Computed values

r²SCAN predicts that HfTa2B2C2 (space group P-6m2) (rich: C) has a γ (most stable face and termination, C-rich limit) of 2.75 J m⁻² and a work function of the most stable termination of the lowest-energy surface in the C-rich limit of 6.39 eV.

r²SCAN gives Re3TcC2 (space group Pmn2_1) (rich: C) a γ (most stable face and termination, C-rich limit) of 3.66 J m⁻² and a work function of the most stable termination of the lowest-energy surface in the C-rich limit of 4.94 eV.